Calculated properties

1. YF<sub>3</sub>(010) carrying one additional YF<sub>3</sub> formula unit, reaction Y(acac)2* + F* + Hacac(g) → Y(acac)3* + HF(g) at the added Y atom (originally bonded to 6 F), periodic surface cell, 1.66 nm² in area: HSE06-D3(BJ)//r2SCAN+rVV10 (remark: not checked against measurements) ligand uptake energy (negative = exothermic) -0.03 eV
2. clean Cu(100), ordered monolayer of the phosphonic acid C6H6F9O3P (R-PO(OH)2 → RPO3H* + ½ H2, R = 1H,1H,2H,2H-perfluorohexyl), molecules packed at 2.25 per nm², 1 to a cell: BEEF-vdW on rev-vdW-DF2 geometries (remark: not checked against measurements) ΔE<sub>rxn</sub> per molecule (vs uncoated surface + gas, negative if favourable) -1.48 eV, WF of the uncoated surface 4.73 eV
3. amorphous Ga2O3, Ga atom (with a share of the trapped electrons; neighbours O at 1.89, 1.89 and 2.01 Å; nearest metal Ga at 2.53 Å; 1.37 Å from the defect) at an O vacancy (charge 0; the missing O was bonded to 3 Ga; nearest metals Ga at 1.4 Å, Ga at 1.5 Å, Ga at 2.3 Å, Ga at 3.3 Å and Ga at 3.3 Å): LAK ΔSCF on r2SCAN geometries (remark: not checked against measurements; a learned potential made the glass) Ga 2p BE shift vs. mean Ga BE of the defect-free film -0.16 eV
4. gaseous SnF4(NHMe2), name: (dimethylamine)tetrafluorotin: G0W0@ωB97X-D3(BJ)//ωB97X-D3(BJ) negative of the energy of occupied level 1 relative to vacuum, counted from the highest, degenerate levels grouped 12.5 eV
5. an antiparallel bilayer of GaSe-type AlSe on GaSe midway between AbbA BaaB and AbbA CbbC stacking, sites lettered from the bottom, anions in capitals, strained to a common lattice: optB86b-vdW (remark: not checked against measurements) electrostatic potential of the top vacuum region relative to the bottom one 35.6 mV
6. H<sub>2</sub>O<sub>2</sub>* → 2 OH* on Cl-precovered Mo(110) (8.9 Cl/nm²), slab area 1.12 × 10⁻¹⁴ cm² per cell: harmonic transition-state theory on r2SCAN+rVV10//rev-vdW-DF2 (remark: the same calculation in rev-vdW-DF2 missed its lab check on clean surfaces' barriers; an adsorbed state may be short-lived; only a state on top of the layer, and a chemisorbed one may have been missed; the barrier may be too high, as the path starts above the reactants' lowest state; the layer rearranges into a higher form than its reference, and a lower one may exist; the saddle is mainly another motion than the bond's breaking) decadic logarithm of the forward rate coefficient in s⁻¹ at 200 °C 1.6, decadic logarithm of the forward rate coefficient in s⁻¹ at 300 °C 3.3, decadic logarithm of the forward rate coefficient in s⁻¹ at 400 °C 4.4
7. interstitial Ag near the a-HfO<sub>2</sub>/a-InGaZn<sub>4</sub>O<sub>7</sub> interface, 3.7 Å into the amorphous InGaZn4O7 from interface 2, bonded to 4 O at charge +5, bonded to 3 O + 3 Zn at charge +1, Fermi level at the VBM of amorphous InGaZn4O7, against fcc Ag: r²SCAN (remark: one site in one model; not checked against measurements) ΔH<sub>f</sub> (q = +1) -0.52 eV
8. bare Al(111), ordered monolayer of the carboxylic acid C3H6O2 (R-COOH → RCOO* + ½ H2, R = ethyl), 4.84 molecules per nm², 1 per cell: BEEF-vdW on rev-vdW-DF2 geometries (remark: not checked against measurements) WF of the uncoated surface 4.32 eV
9. wurtzite GaN [P63mc], F on N's site next to interstitial H, net spin 0 μB at charge +3 and 1 μB at charge +2: HISS (remark: one charge is never the lowest (negative U); the pair isn't bound at some charges; one vibration describes it poorly; such barriers missed their lab check, and real ones can be far lower) classical hole-capture energy barrier from the crossing of the configuration-coordinate curves, initial charge +2 0.76 eV
10. monoclinic HfO<sub>2</sub> [P2<sub>1</sub>/c], barium incorporated on the hafnium sublattice next to sulfur incorporated on the oxygen sublattice (BaHf–SO), most favourable atomic arrangement for each defect charge: DD-r2SCAN (remark: its two charges lie on unlike sites or axes; not checked against measurements) (2-/0) thermodynamic transition level above the valence band edge 3.18 eV, linear pressure coefficient of ε(0/-2) − E<sub>VBM</sub> 9 meV/GPa, d(E<sub>C</sub> − E<sub>T</sub>)/dp, 0/-2 level -1 meV/GPa
11. hexagonal La2O3 [P-3m1], F on O's site next to a vacancy of O, charge -3, spin 1, on the O site with 6 La at a mean 2.73 Å and the O site with 4 La at a mean 2.39 Å, about C1 symmetry, nucleus: F with 6 La at 2.64 to 2.95 Å and 1 O at 2.98 Å, part of the defect, 2.91 Å from the atom with the most spin: HSE (remark: the ground state is unsure; in a test radical the isotropic part was over 25% off the all-electron value) isotropic ¹⁹F hyperfine coupling constant 39.1 MHz, axial component b of the fluorine-19 hyperfine interaction (A∥ = a<sub>iso</sub> + 2b) 4.81 MHz
12. gas-phase addition MoO2(acac)2 + Si2H6 → MoO(SiH3O)(SiH3)(acac)2, acac: acetylacetonate: PBE0-D3(BJ)//ωB97X-D3(BJ) (remark: not checked against measurements; a lower saddle may exist) 298 K activation enthalpy for the singlet channel measured from the separated-reactant asymptote 155.4 kJ mol⁻¹
13. HfSiO<sub>4</sub> [I4<sub>1</sub>/amd], titanium incorporated on the hafnium sublattice (TiHf), M<sub>tot</sub> = 1 μ_B at q = -1, M<sub>tot</sub> = 2 μ_B at q = -2: r2SCAN + one-dimensional multiphonon theory with HSE06 coupling (remark: from an extrapolated curve; the repulsion is overstated; such values missed their lab check badly, and real capture can be far faster) electron capture cross section by direct multiphonon emission at 300 K for the defect in charge state -1 1.7e-20 cm²
14. a-InGaZnO<sub>4</sub> terminated by OH at an areal density of 6.9 nm⁻², band of the O-H stretch of hydrogen-bonded OH bonded to Ga (one mode per cell) at the reacting site after the step O-H* + O-AlMe2* → (O)2AlMe* + CH4 (earlier: AlMe3 monomer binds at O-H and loses Me as CH4), computational cell 1.2 nm² in area: rev-vdW-DF2 (remark: one small patch, and a learned potential made the glass; the product may have lower forms) mean length of the bonds involved in the stretch 0.973 angstrom
15. a-In-Ga-O (cation ratio In:Ga = 1:2), In atom (bonded to 6 O at 2.05 to 2.28 Å), quenched, defect-free, sample ID 7: HSE06 on r2SCAN geometries (remark: such values missed their lab check, which had only other elements; a learned potential made the glass) indium-115 quadrupolar coupling C_Q -229 MHz
16. Zn substituting for Si at the coincidence interface of Si-terminated CoSi2(111) with Ta-terminated WC-type TaN(0001), substituting on the most compressed Si site, one solute atom per 0.86 nm², matched at 7:12 surface cells, rotated by 10.9°, TaN strained by -2.2% and -2.2%: r²SCAN (remark: not checked against measurements; an idealized interface, with no sites tried inside the TaN) solute segregation energy, referenced to a substitutional site in bulk CoSi<sub>2</sub> (negative values favour segregation) -0.14 eV
17. reaction HfCpCl* → HfCl* + (Cp)* on Hf/N-terminated HfN(100): harmonic transition-state theory on rev-vdW-DF2 (remark: this method missed its lab check on barriers; only an estimate, as no saddle converged) decadic logarithm of the forward rate coefficient in s⁻¹ at 200 °C -7.1, decadic logarithm of the forward rate coefficient in s⁻¹ at 300 °C -3.4, decadic logarithm of the forward rate coefficient in s⁻¹ at 400 °C -0.8, log10 of the reverse rate constant in s⁻¹ at 300 °C, per site at unit coverages 6.7
18. substitutional In on the As site near the In-terminated InAs(001) surface covered with HfO<sub>2</sub>, 1.1 Å into the InAs from interface 2, the lower cation-terminated (001) face of InAs against HfO2, at a site bonded to 4 In, Fermi level at the VBM of InAs, against tetragonal In and grey As: r²SCAN (remark: one site in one model; includes a wider rearrangement of the stack; its depth differs with its charge; not checked against measurements) ΔH<sub>f</sub> (q = +1) 1.84 eV
19. RuO<sub>2</sub>(110)-supported Ag_5 cluster (bare support), adsorption only, no surface reaction: r2SCAN+rVV10 (remark: this method missed its lab check; the slab's magnetism may be an artefact) heaped or upright minus flat-lying energy difference -0.17 eV
20. reaction Ti(CH3CH(CH3)O)4* → Ti(CH3CH(CH3)O)3(CH3C(CH3)O)* + H* on Si-terminated C54-TiSi2(111) precovered with 17.6 Ti per nm², slab area 1.82 × 10⁻¹⁴ cm² per cell: harmonic transition-state theory on r2SCAN+rVV10//rev-vdW-DF2 (remark: the same calculation in rev-vdW-DF2 missed its lab check on clean surfaces' barriers; the surface itself rearranges; may include the slab's own magnetism; only an estimate, as no saddle converged; may be too fast, as any rise to the separated fragments isn't counted) log10 of the reaction probability per gas-surface collision at 300 °C 0.0
21. initially bare Ag(111), after adsorbing 1.2 H per nm², removal of one surface atom as AgH(g), 0.86 nm² cell: RPBE//r2SCAN+rVV10 (remark: not checked against measurements; an upper bound) removal energy of the most easily removed site found, with surface species providing any ligands 2.09 eV
22. a-In-Zn-O (cation ratio In:Zn = 1:3), O atom (bonded to 1 In and 2 Zn at 1.93 to 2.09 Å), quenched, defect-free, sample ID 7: HSE06 on r2SCAN geometries (remark: such values missed their lab check; a learned potential made the glass) ¹⁷O C_Q -3.57 MHz
23. a-InGaZnO (In:Ga:Zn = 2:1:2), In atom (with a share of the trapped electrons; neighbours O at 2.19, 2.20, 2.40 and 2.43 Å; nearest metal Zn at 2.85 Å; 1.94 Å from the defect) at an O vacancy (charge 0; the missing O was bonded to 1 In and 3 Zn; nearest metals Zn at 1.5 Å, In at 1.9 Å, Zn at 2.3 Å, Zn at 2.5 Å and Zn at 3.7 Å): HSE06 on r2SCAN geometries (remark: such values missed their lab check, which had only other elements; a learned potential made the glass) indium-115 quadrupolar coupling C_Q -304 MHz, asymmetry η<sub>Q</sub> of the quadrupole coupling tensor 0.50
24. amorphous In-Ga-Zn oxide (In:Ga:Zn = 4:1:1), O atom (bonded to 3 In; 2.04 Å from the defect) at interstitial H (charge +1; as a hydroxyl; nearest metals In at 2.5 Å, In at 2.5 Å, In at 2.8 Å, In at 3.0 Å and In at 3.3 Å): LAK on r2SCAN geometries (remark: such values missed their lab check; a learned potential made the glass) ¹⁷O C_Q 4.47 MHz
25. ZnTe [F-43m], phosphorus incorporated on the tellurium sublattice (PTe), charge state -1, free-carrier scattering neglected: r2SCAN + T-matrix and Boltzmann transport (remark: this method missed its lab check on dopants that give free carriers; the defect's scattering is probably a little low) phononic thermal conductivity at 300 K with 1 × 10¹⁷ defects per cubic centimeter 18.1 W m⁻¹ K⁻¹, κ<sub>ph</sub> (T = 300 K, n<sub>def</sub> = 1 × 10¹⁸ cm⁻³) 18.0 W m⁻¹ K⁻¹, lattice thermal conductivity (LTC) with 1 × 10^19 defects/cm^3 at T = 300 K 17.5 W m⁻¹ K⁻¹, 300 K lattice thermal conductivity at a defect density of 1E20 cm-3 14.3 W m⁻¹ K⁻¹, phonon heat conductivity for 1 × 10²¹ defects per cubic centimeter at 300 K 6.89 W m⁻¹ K⁻¹
26. Si0.5Ge0.5(100)-(2×1), with one Cl on each dimer atom, one impact of a neutral 50 eV Ar atom, incident at 55° from the normal, on a line that passes 1.64 Å from Cl 2.0 Å above the top and 1.44 Å from Cl 1.9 Å above the top, slab at 0 K, depths below the host's highest atom, negative above it: r2SCAN molecular dynamics (remark: one trajectory, not a mean) kinetic energy of the substrate at t = 106.4 fs 14.53 eV, kinetic energy of the substrate at t = 149 fs 7.53 eV, kinetic energy of the substrate at t = 485 fs 7.51 eV
27. Si<sub>2</sub>H<sub>6</sub>* ⟶ SiH<sub>3</sub>SiH<sub>2</sub>* + H* on a 6.3 nm⁻² Cl-precovered, Si-terminated PtSi(011) surface (b < a < c), slab area 1.58 × 10⁻¹⁴ cm² per cell: optB88-vdW//rev-vdW-DF2 (remark: the same calculation in rev-vdW-DF2 missed its lab check on clean surfaces' barriers) intrinsic activation energy of the surface step, from the adsorbed reactant 0.58 eV, transition-state energy referenced to the vapour-phase reactant 0.19 eV
28. WH<sub>2</sub>Cl<sub>4</sub> + SiH<sub>4</sub> → WH<sub>3</sub>Cl<sub>3</sub> + SiH<sub>3</sub>Cl (gas-phase ligand exchange): CCSD(T)//ωB97X-D3(BJ) (remark: not checked against measurements) enthalpy change of the reaction at 298 K -45.6 kJ mol⁻¹
29. a-Ga-Zn-O (cation ratio Ga:Zn = 5:1), Zn atom (bonded to 4 O; 3.48 Å from the defect) at an O vacancy (charge 0; the missing O was bonded to 2 Ga and 1 Zn; nearest metals Ga at 1.3 Å, Zn at 1.8 Å, Ga at 2.4 Å, Ga at 2.9 Å and Zn at 3.5 Å): HSE06 on r2SCAN geometries (remark: such values missed their lab check; a learned potential made the glass) ⁶⁷Zn quadrupole coupling constant (C_Q) 16.9 MHz
30. bixbyite In<sub>2</sub>O<sub>3</sub> [Ia-3], cobalt incorporated on the indium sublattice (CoIn), S<sub>6</sub>-symmetric In site, q = +1, 1 unpaired electron(s): r²SCAN nearest-neighbor Co–O distance (6 O atoms) 1.95 angstrom, Co–O bond-stretching force constant (6 nearest O neighbours) 3.5 eV/Å²
31. m-HfO<sub>2</sub>(-111) fluorinated to 18.3 F per nm², reaction Hf(tfac)2* + 2 F* → Hf vacancy + HfF2(tfac)2(g) (tfac = trifluoroacetylacetonate) at a top Hf atom (originally bonded to 6 F; already out on the surface, 6.3 Å from its lattice site), restructured surface, 1.31 nm² supercell: HSE06-D3(BJ)//r2SCAN+rVV10 (remark: not checked against measurements; crowded by its periodic images; the surface has many rebuilt forms, and lower ones may exist; the surface is metastable, as it has a lower form) energy required for desorption of the etch product 3.67 eV
32. a-InGaZnO (In:Ga:Zn = 1:1:2), Zn atom (bonded to 4 O; 3.68 Å from the defect) at interstitial H (charge +1; as a hydroxyl; nearest metals Ga at 2.5 Å, In at 2.6 Å, In at 2.7 Å, Ga at 2.9 Å and Zn at 3.0 Å): r²SCAN (remark: such values missed their lab check; a learned potential made the glass) ⁶⁷Zn quadrupole coupling constant (C_Q) -28.0 MHz, asymmetry η<sub>Q</sub> of the quadrupole coupling tensor 0.76